{"formula": "amorphous indium gallium zinc oxide with an atomic ratio of In:Ga:Zn = 1:1:2", "case": "Zn atom (bonded to 3 O and 1 H; to 4 O without the defect; 1.89 Å from the defect) at an O vacancy with one H 3.4 Å away (charge -1; as H on metal; the missing O was bonded to 1 Ga and 3 Zn; the metals nearest to the vacant site are Zn at 1.5 Å, Ga at 1.6 Å, Zn at 2.8 Å, Zn at 3.3 Å and Zn at 3.4 Å)", "xc": "LAK on r²SCAN geometries", "remark": "such values missed their lab check; a learned potential made the glass; metals trap two of the electrons, and in HSE06 such forms are almost never as stable as charge +1", "⁶⁷Zn quadrupolar coupling constant C_Q [MHz]": 29.6}
{"formula": "a-Ga-Zn-O (cation ratio Ga:Zn = 1:2)", "case": "Zn atom (bonded to 5 O at 1.97 to 2.30 Å), pristine, quenched model 5", "xc": "r²SCAN with semicore states", "remark": "such values missed their lab check; a learned potential made the glass", "⁶⁷Zn quadrupolar coupling constant C_Q [MHz]": -15.4}
{"formula": "a-Ga-Zn-O (cation ratio Ga:Zn = 1:1)", "case": "Zn atom (with a share of the trapped electrons; neighbours O at 1.99, 2.02 and 2.02 Å; nearest metal Ga at 2.62 Å; 1.97 Å from the defect) at an O vacancy with one H 2.2 Å away (charge -1; as H on metal; the missing O was bonded to 1 Ga and 3 Zn; the metals nearest to the vacant site are Ga at 1.5 Å, Zn at 1.7 Å, Zn at 1.8 Å, Zn at 2.0 Å and Ga at 3.3 Å)", "xc": "r2SCAN meta-GGA", "remark": "such values missed their lab check; a learned potential made the glass; metals trap two of the electrons", "⁶⁷Zn quadrupolar coupling constant C_Q [MHz]": 20.4, "asymmetry parameter η of the electric field gradient tensor": 0.48}
{"formula": "amorphous In-Ga-Zn oxide (In:Ga:Zn = 2:1:3)", "case": "Zn atom (bonded to 4 O; 3.86 Å from the defect) at an O vacancy (charge +2; the missing O was bonded to 2 In and 2 Zn; nearest metals Zn at 1.8 Å, In at 2.6 Å, Zn at 2.6 Å, In at 2.7 Å and In at 3.4 Å)", "xc": "HSE06 on r²SCAN geometries", "remark": "such values missed their lab check; a learned potential made the glass; includes a lasting rearrangement of the glass", "⁶⁷Zn quadrupolar coupling constant C_Q [MHz]": 23.2}
{"formula": "a-In-Zn-O (cation ratio In:Zn = 1:5)", "case": "Zn atom (bonded to 4 O at 1.93 to 1.99 Å) (the higher in coupling of 2 such), pristine, quenched model 4", "xc": "r²SCAN with semicore states", "remark": "such values missed their lab check; a learned potential made the glass", "⁶⁷Zn quadrupolar coupling constant C_Q [MHz]": 13.1}
{"formula": "a-Ga-Zn-O (cation ratio Ga:Zn = 1:5)", "case": "Zn atom (bonded to 4 O; 3.46 Å from the defect) at an O vacancy (charge +2; the missing O was bonded to 1 Ga and 3 Zn; nearest metals Zn at 2.3 Å, Zn at 2.4 Å, Zn at 2.5 Å, Ga at 3.1 Å and Zn at 3.4 Å)", "xc": "LAK on r²SCAN geometries", "remark": "such values missed their lab check; a learned potential made the glass; includes a lasting rearrangement of the glass", "⁶⁷Zn quadrupolar coupling constant C_Q [MHz]": 33.6}
{"formula": "a-In-Zn-O (cation ratio In:Zn = 1:3)", "case": "Zn atom (bonded to 4 O; 3.10 Å from the defect) at interstitial H (charge -1; as H on metal; nearest metals Zn at 1.6 Å, In at 1.9 Å, Zn at 2.4 Å, Zn at 3.1 Å and Zn at 3.4 Å)", "xc": "HSE06 on r²SCAN geometries", "remark": "such values missed their lab check; a learned potential made the glass; usually not the lowest form at this charge; the sign means little, as η is near 1", "⁶⁷Zn quadrupolar coupling constant C_Q [MHz]": -12.7}
{"formula": "a-In-Zn-O (cation ratio In:Zn = 1:2)", "case": "Zn atom (bonded to 4 O; 3.79 Å from the defect) at interstitial H (charge -1; as a hydroxyl; nearest metals In at 2.4 Å, Zn at 2.5 Å, Zn at 2.5 Å, In at 2.6 Å and Zn at 3.4 Å)", "xc": "r2SCAN meta-GGA", "remark": "such values missed their lab check; a learned potential made the glass; it may ionize in a larger cell; metals trap two of the electrons, and in HSE06 such forms are almost never as stable as charge +1", "⁶⁷Zn quadrupolar coupling constant C_Q [MHz]": 17.9, "asymmetry parameter η of the electric field gradient tensor": 0.78}
{"formula": "amorphous indium gallium zinc oxide with an atomic ratio of In:Ga:Zn = 4:1:1", "case": "Zn atom (bonded to 4 O; 3.39 Å from the defect) at an O vacancy (charge +2; the missing O was bonded to 3 In; nearest metals In at 2.3 Å, In at 2.5 Å, In at 2.8 Å, In at 3.0 Å and In at 3.1 Å)", "xc": "LAK on r²SCAN geometries", "remark": "such values missed their lab check; a learned potential made the glass", "⁶⁷Zn quadrupolar coupling constant C_Q [MHz]": -25.8}
{"formula": "amorphous indium gallium zinc oxide with an atomic ratio of In:Ga:Zn = 3:2:1", "case": "Zn atom (bonded to 5 O at 1.95 to 2.20 Å), pristine, quenched model 3", "xc": "r²SCAN with semicore states", "remark": "such values missed their lab check; a learned potential made the glass", "⁶⁷Zn quadrupolar coupling constant C_Q [MHz]": -14.4}
{"formula": "amorphous In-Ga-Zn oxide (In:Ga:Zn = 1:3:6)", "case": "Zn atom (bonded to 3 O and 1 H; to 5 O without the defect; 1.80 Å from the defect) at two interstitial H from a split H2 (charge 0; as one H on metal and a hydroxyl; the metals nearest to either H are Zn at 1.7 Å, Zn at 1.8 Å, Ga at 2.3 Å, Zn at 2.5 Å and In at 2.7 Å)", "xc": "r2SCAN meta-GGA", "remark": "such values missed their lab check; a learned potential made the glass; the sign means little, as η is near 1", "⁶⁷Zn quadrupolar coupling constant C_Q [MHz]": -26.0, "asymmetry parameter η of the electric field gradient tensor": 0.94}
{"formula": "amorphous indium gallium zinc oxide with an atomic ratio of In:Ga:Zn = 1:3:2", "case": "Zn atom (bonded to 4 O at 1.92 to 2.11 Å), pristine, quenched model 6", "xc": "r²SCAN with semicore states", "remark": "such values missed their lab check; a learned potential made the glass", "⁶⁷Zn quadrupolar coupling constant C_Q [MHz]": 19.8}
{"formula": "amorphous In-Ga-Zn oxide (In:Ga:Zn = 5:1:6)", "case": "Zn atom (bonded to 3 O; 3.15 Å from the defect) at an O vacancy with one H 2.7 Å away (charge -1; as H on metal; the missing O was bonded to 1 In, 1 Ga and 1 Zn; the metals nearest to the vacant site are Ga at 1.6 Å, Zn at 1.7 Å, In at 2.3 Å, Zn at 3.2 Å and Zn at 3.7 Å)", "xc": "r2SCAN meta-GGA", "remark": "such values missed their lab check; a learned potential made the glass; it may ionize in a larger cell; metals trap two of the electrons, and in HSE06 such forms are almost never as stable as charge +1", "⁶⁷Zn quadrupolar coupling constant C_Q [MHz]": 51.2, "asymmetry parameter η of the electric field gradient tensor": 0.33}
{"formula": "a-Ga-Zn-O (cation ratio Ga:Zn = 5:1)", "case": "Zn atom (bonded to 4 O at 1.94 to 2.02 Å), pristine, quenched model 3", "xc": "r²SCAN with semicore states", "remark": "such values missed their lab check; a learned potential made the glass", "⁶⁷Zn quadrupolar coupling constant C_Q [MHz]": 33.5}
{"formula": "amorphous indium gallium zinc oxide with an atomic ratio of In:Ga:Zn = 1:4:1", "case": "Zn atom (neighbours O at 1.84, 1.85 and 1.98 Å; nearest metal In at 3.07 Å; 3.83 Å from the defect) at an O vacancy (charge +2; the missing O was bonded to 1 In and 2 Ga; nearest metals Ga at 2.1 Å, In at 2.1 Å, Ga at 2.6 Å, Ga at 3.0 Å and In at 3.5 Å)", "xc": "r2SCAN meta-GGA", "remark": "such values missed their lab check; a learned potential made the glass", "⁶⁷Zn quadrupolar coupling constant C_Q [MHz]": 46.9, "asymmetry parameter η of the electric field gradient tensor": 0.72}
{"formula": "a-Ga-Zn-O (cation ratio Ga:Zn = 2:1)", "case": "Zn atom (bonded to 3 O; to 4 O without the defect; 2.72 Å from the defect) at an O vacancy (charge +2; the missing O was bonded to 3 Ga and 1 Zn; nearest metals Ga at 2.4 Å, Ga at 2.4 Å, Ga at 2.5 Å, Zn at 2.7 Å and Zn at 3.0 Å)", "xc": "LAK on r²SCAN geometries", "remark": "such values missed their lab check; a learned potential made the glass; includes a lasting rearrangement of the glass", "⁶⁷Zn quadrupolar coupling constant C_Q [MHz]": 60.4}